Crystal  Symmetry  Functional  Remark  E_form [eV/atom]  measured
AuTiZr2N  P4/mmm  HSE06  doubtful: it includes the strain energy of another functional's geometry  -1.1  -
RbNaPtF6  P312  SevenNet-0 (machine-learned potential)  -  -2.1  -
Mg2Cd4SeSTe4  Cm  PBEsol  -  -0.6  -
Zn4Mg3Se7  R3m  LDA  doubtful: it includes the strain energy of another functional's geometry  -0.9  -
YAlO3  P21/m  r²SCAN+D3(BJ)  -  -3.1  YAlO3 (perovskite, Pnma): formation enthalpy = -1813.4 kJ/mol (298 K)
PbIr2Sc  Fm-3m  r²SCAN+rVV10  -  -0.4  -
AlCuSc2  P4/mmm  vdW-DF2  -  -0.4  -
In5P4Sb  I-4  r2SCAN  -  -0.3  -
LaSr2NaSe4  P2/m  PET-OMAD-S (machine-learned potential)  -  -1.8  -
GaBiS4  Cmmm  r2SCAN  -  -0.1  -
Pb6CdSTe6  R3m  LDA  doubtful: it includes the strain energy of another functional's geometry  -0.4  -
InPtZr6  Pm-3  LDA  -  -0.5  -